Calculated properties

r²SCAN+D3(BJ) gives Sr2IrO4 [I4/mmm, no. 139] a formation enthalpy of -2.2 eV atom⁻¹.

HSE gives Pt2NiAl3 [Ibam, no. 72] (remark: doubtful: it includes the strain energy of another functional's geometry) a formation enthalpy of -0.7 eV atom⁻¹.

r²SCAN predicts that Pb2Hf7O16 [R-3, no. 148] has a formation enthalpy of -3.5 eV atom⁻¹.

RPA@r²SCAN gives MgTiH6 [R-3] (remark: doubtful: it includes the strain energy of another functional's geometry) a formation enthalpy of 0.2 eV atom⁻¹.

HSE predicts that Cd3Zn3S2Se4 [P3m1, no. 156] has a formation enthalpy of -0.8 eV atom⁻¹.

r²SCAN+D3(BJ) predicts that GeSe [Pmma, no. 51] has a formation enthalpy of -0.2 eV atom⁻¹. As measured, GeSe (Pnma) has a formation enthalpy of -50.3 kJ/mol (298.15 K, fluorine combustion calorimetry).

HSE predicts that C4H7I2NSe2 [Cc, no. 9] has a formation enthalpy of -0.1 eV atom⁻¹.

rev-vdW-DF2 predicts that Mo3VTe8 [Imm2] has a formation enthalpy of -0.3 eV atom⁻¹.

r²SCAN predicts that SrCo2Ga5 [Immm, no. 71] has a formation enthalpy of -0.3 eV atom⁻¹.

DFT-LDA predicts that Ta2Ir2Zn [P4/mbm, no. 127] (remark: doubtful: it includes the strain energy of another functional's geometry) has a formation enthalpy of -0.3 eV atom⁻¹.

r²SCAN gives CaMg2Ge2 [I4/mmm, no. 139] a formation enthalpy of -0.5 eV atom⁻¹.

GGA-PBEsol gives Ga2Al2BP5 [R3m] a formation enthalpy of -0.3 eV atom⁻¹.

TM gives Cs4CrSiBr12 [R-3m, no. 166] (remark: doubtful: it includes the strain energy of another functional's geometry) a formation enthalpy of -1.4 eV atom⁻¹.

RPA@r²SCAN predicts that Na2O [R-3m, no. 166] has a formation enthalpy of -1.3 eV atom⁻¹. In the lab, Na2O (Fm-3m) shows a formation enthalpy of -100 kcal/mol, or -1.45 eV/atom (298 K).

GGA-PBEsol gives BaCaCd4As4 [Cmmm] a formation enthalpy of -0.5 eV atom⁻¹.

r²SCAN predicts that ScAu3O6 [P-1, no. 2] (remark: doubtful: two programs disagree under PBEsol) has a formation enthalpy of -1.1 eV atom⁻¹.

DFT-LDA predicts that MnCu2Ga [P4/mmm] (remark: not the ground state; doubtful: it relaxed to a cell whose proportions differ from the given one's by over 8%) has a formation enthalpy of 0.0 eV atom⁻¹.

HSE gives Pt4Ni3 [R3, no. 146] (FM spin arrangement) a formation enthalpy of -0.3 eV atom⁻¹.

PET-OMat-S (machine-learned potential) predicts that MnIr8 [I4/mmm, no. 139] has a formation enthalpy of -0.1 eV atom⁻¹.

r²SCAN gives YGaO3 [Pm-3m, no. 221] a formation enthalpy of -2.8 eV atom⁻¹.

SOGGA11 predicts that MnCo4Ga3 [P4/mmm, no. 123] has a formation enthalpy of -0.2 eV atom⁻¹.

DFT-LDA gives La4PTe3 [R-3m, no. 166] (remark: doubtful: it includes the strain energy of another functional's geometry) a formation enthalpy of -1.6 eV atom⁻¹.

r²SCAN predicts that MgPbZn2Se2S2 [Cm, no. 8] has a formation enthalpy of -0.9 eV atom⁻¹.

r²SCAN gives Ga7AlAs2Sb6 [R3m, no. 160] a formation enthalpy of -0.3 eV atom⁻¹.

OFR2 gives TiRu5CoAl5 [I-4m2] (remark: doubtful: it includes the strain energy of another functional's geometry) a formation enthalpy of -0.7 eV atom⁻¹.

GGA-PBEsol gives BeCu2SiTeSe3 [P1] (P1 order with 50% unlike pairs) a formation enthalpy of -0.2 eV atom⁻¹.

r²SCAN predicts that Mn2IrCo2PtAl2 [P-4m2, no. 115] has a formation enthalpy of -0.7 eV atom⁻¹.

HSE gives ordered SnS1.5Te0.5 [P3m1, no. 156] (remark: doubtful: it includes the strain energy of another functional's geometry) a formation enthalpy of -0.3 eV atom⁻¹.

r²SCAN gives Pb2Sn2SeS3 [Cmmm, no. 65] a formation enthalpy of -0.5 eV atom⁻¹.

GGA-PBEsol predicts that Fe3NiS6 [R-3, no. 148] has a formation enthalpy of -0.5 eV atom⁻¹.

WC gives Ag2AsOF5 [Imm2, no. 44] (remark: doubtful: it includes the strain energy of another functional's geometry) a formation enthalpy of -1.4 eV atom⁻¹.

r²SCAN gives Ag2HgSiSe4 [I-42m, no. 121] a formation enthalpy of -0.3 eV atom⁻¹.